Calculated properties

Calculations on AgCuReCl6 [R-3, rhombohedral] with r²SCAN+rVV10 yield a formation energy of -0.80 eV/atom.
With r²SCAN, we obtain for Cs2Ba3W3Re2O20 [I41/a] a formation energy of -2.53 eV/atom.
With r²SCAN+rVV10, we obtain for bismuth disulfide [C2/m, monoclinic] a formation energy of -0.37 eV/atom.
With r²SCANh, we obtain for CaAg2V4O12 [P4/nbm, tetragonal] a formation energy of -2.34 eV/atom.
Calculations on Ag6CrCl8 [I4/mmm, tetragonal] with r²SCAN yield a formation energy of -0.78 eV/atom.
With HSE, we obtain for Rb5Ti4O6F9 [Cm, monoclinic] a formation energy of -3.14 eV/atom.
With r²SCAN, we obtain for ScUS3 [Cmcm, orthorhombic] a formation energy of -2.10 eV/atom.
Calculations on La2Ir2O7 [Pnnm] with r²SCAN yield a formation energy of -2.12 eV/atom.
Calculations on Al5Si18C20PN4 [Pm, monoclinic] with r²SCAN yield a formation energy of -0.48 eV/atom.
With HSE, we obtain for LaScS3 [Pnma] a formation energy of -2.33 eV/atom.
Calculations on In3Nb2O4 [R-3m, rhombohedral] with r²SCAN+rVV10 yield a formation energy of -1.83 eV/atom.
With r²SCAN, we obtain for NiPtAl2 [Fm-3m, cubic] a formation energy of -0.85 eV/atom.
Calculations on Cs4PtSn9 [P2/c] with r²SCAN+rVV10 yield a formation energy of -0.33 eV/atom.
Calculations on Ti8VB18 [P6/mmm, hexagonal] with GGA-PBEsol yield a formation energy of -1.09 eV/atom.
Calculations on Mg12Cd4Se15 [I-43m, cubic] with r²SCAN yield a formation energy of -1.24 eV/atom.
Calculations on α-Ce [Fm-3m] with r²SCAN yield a formation energy of 0.00 eV/atom.